First-principles data

r2SCAN (Psi4) predicts that the insertion reaction of GaCl with the H<sub>3</sub>Si–AsH<sub>2</sub> σ bond has a binding energy of the pre-reaction complex of 13.15 kJ/mol and an energy of reaction of -44.25 kJ/mol.
a tunnelling model on r2SCAN (VASP, relaxed) gives Ga_Si at the a-Zr<sub>0.50</sub>Si<sub>0.50</sub>/Si contact (plane 2, site 1, 4 Si neighbours, sample 1) a log10 of the specific contact resistance in Ω cm² of -9.09.